Computed values

PBEsol predicts that MgPd2Ga [P4/mmm] (remark: doubtful) has a DOS within ~0.4 eV of E_F of 0.367 states/eV per atom. HSE06+D3(BJ) predicts that a neutral Cl vacancy defect (Vac_Cl) (site 2 of 2) in LaHCl₂ [#160] (periodic cell with 28 atoms) has a theoretical maximum bandgap in the neighbourhood of the Fermi energy of 3.654 eV, a theoretical E_LUMO − E_HOMO of 1.286 eV, a M_tot per cell of 1 μ_B and a largest single-site spin moment (m_max) of 0.055 μ_B. HSE06 gives a Te-for-Sb substitution (Te_Sb) (site 3 of 3) in Al₈As₅Sb₃ [#1] (1 of 6 replaced) (remark: doubtful: it includes the strain energy of another functional's geometry) a substitution energy E_sub of 0.63 eV. HISS predicts that Mn substituting for Ag (next to 3 Ag and 5 Te) in Ag2Te2Se [P-1] (1 in 12) has a theoretical maximum bandgap in the neighbourhood of the Fermi energy of 0.506 eV, a theoretical E_LUMO − E_HOMO of 0.000 eV, a M_tot per cell of 4 μ_B and a largest single-site spin moment (m_max) of 4.536 μ_B.